DFT results

Crystal; Symmetry; Theory; Result
NbRu7; Cmm2; PET-OMat-S (machine-learned potential); ΔHf -0.05 eV per atom
CaTiZnGa; No. 216; MACE-MPA-0 (machine-learned potential); "isotropic aggregate VP 3.924 km s⁻¹; S-wave velocity of the polycrystalline material 1.654 km s⁻¹; Debye temperature (elastic) 207.0 K"